Crystal; Space group; Case; Theory; Remark; Magnetization M [μB per atom]
TaMnIr2; I-4m2; -; HSE06; not the ground state; 1.04
PbNi2Sn2O7; I4/mmm; on the lattice of BaNi2Sn2O7; PBEsol; -; 0.31
CsErS2; R-3m; -; r²SCAN0; -; 0.75
CrPb2; I4/mmm; -; PBEsol; not the ground state; 1.24